Within r2SCAN+rVV10, ThTi2O6 (thorium titanate) (#12) is found to have a density of 6.12 g/cm^3, a ΔE vs. competing phases of 10 meV per atom and a cohesive energy per atom of 7.36 eV/atom. In experiments on it, the density is 6.08 g/cm³ (synthetic, solid-state reaction at 1610 C, X-ray diffraction).

CsNa2BN2 (#139) was studied in DFT-r2SCAN, where its shear modulus equals 23 GPa and its Young's modulus (Y) equals 58 GPa.

Hf2Ni2Si3 (Cmcm) was studied in anisotropic Eliashberg theory in r2SCAN, where its Tc (anisotropic Eliashberg, r2SCAN) equals 0.0 K.

LiGaMo2O8 (P-1) was studied in Boltzmann equation in the hybrid HSE06, where its ratio of coherences' conductivity κC to total lattice thermal conductivity at room temperature (Boltzmann equation, HSE06) equals 45.44 %, its max-to-min anisotropy ratio of the phonon thermal conductivity at room temperature from HSE06 BTE calculations equals 1.29, its smallest eigenvalue of κ_lat (HSE06, phonon BTE, T = 300 K) equals 1.16 W m⁻¹ K⁻¹, its average phonon linewidth as a percentage of frequency at room temperature from a BTE calculation at the HSE06 level equals 7.95 % and its HSE06 lattice thermal conductivity κ_lat at room temperature, averaged over x, y and z equals 1.29 W m⁻¹ K⁻¹.